AsSe₂ [C2, No. 5] was studied in r²SCAN+rVV10, where its formation energy equals -0.10 eV/atom.

Within r2SCAN, InTi₄N₃ [P6₃/mmc, No. 194] is found to have a product of λ and the phonons' mean square energy in r2SCAN, with any correction for spin-orbit coupling of 325 meV² and a logarithmic mean energy of the phonons that couple of 32.5 meV.

Sr3Ir4Ga4 [I-43m] was studied in PBEsol with the coupling to phonons, with spin-orbit coupling, where its Sommerfeld coefficient γ, with spin-orbit coupling equals 26.08 mJ/(mol K²).

MgZn2N2 [P-3m1] was studied in r2SCAN, where its lattice thermal conductivity in its best direction at 300 K by the Boltzmann equation in r2SCAN equals 3.77 W/(m K).

In the lab, YB4 (phase not stated) shows a work function of 3.45 eV (1890 K, effective work function, approximate, thermionic emission). Within r2SCAN, YB₄(111) surface [P4/mbm, No. 127] is found to have a work function of 3.14 eV.

La₂InO₂ [I4/mmm, No. 139] was studied in Boltzmann equation in r²SCAN (remark: without scattering by spins), where its ratio of the lattice thermal conductivity in r2SCAN at 300 K in the best direction to that in the worst equals 3.65, its lattice thermal conductivity in r2SCAN at 300 K in the worst direction equals 1.17 W/(m K) and its mean lattice thermal conductivity at 300 K by the Boltzmann equation in r2SCAN equals 3.25 W/(m K).

Measurements on MgO (Fm-3m) find a thermal conductivity of 36 W/(m K) (cubic). Within Boltzmann equation in PET-OMat, on a structure that the potential relaxed and DFT didn't, MgO [Fm3̄m, No. 225] (temperature: 300) is found to have a mean lattice thermal conductivity at 300 K by the Boltzmann equation in a learned potential of 44.57 W/(m K), a lattice thermal conductivity in its best direction at 300 K by the Boltzmann equation in a learned potential of 44.57 W/(m K), a lattice thermal conductivity in its worst direction at 300 K by the Boltzmann equation in a learned potential of 44.57 W/(m K), a ratio of the best direction's lattice thermal conductivity to the worst's at 300 K by the Boltzmann equation in a learned potential of 1.00, a mean lattice thermal conductivity with one isotope of each element at 300 K by the Boltzmann equation in a learned potential of 49.23 W/(m K) and a mean width of the phonons, as a share of their frequency, at 300 K by the Boltzmann equation in a learned potential of 0.94 %.

Measurements on Bi2TeSe2 (R-3m) find a thermal conductivity of 1.45 W/(m K) (n-type, conductivity 8.3e4 S/m). skippenite (Bi2TeSe2) [R-3m] was studied in Boltzmann equation in r²SCAN+rVV10, where its share of the lattice thermal conductivity that is tunnelling between modes at 300 K by the Boltzmann equation in r2SCAN equals 7.02 %, its ratio of the best direction's lattice thermal conductivity to the worst's at 300 K by the Boltzmann equation in r2SCAN equals 2.75, its lattice thermal conductivity in its worst direction at 300 K by the Boltzmann equation in r2SCAN equals 0.79 W/(m K), its mean width of the phonons, as a share of their frequency, at 300 K by the Boltzmann equation in r2SCAN equals 3.41 % and its mean lattice thermal conductivity at 300 K by the Boltzmann equation in r2SCAN equals 1.71 W/(m K).